| crystal | symmetry | case | functional | calculated direct gap Eg,dir [eV] |
|---|---|---|---|---|
| orthorhombic ScInSi2O7 | Imma, no. 74 | -3% biaxial strain in the (001) plane | HSE12s | 5.701 |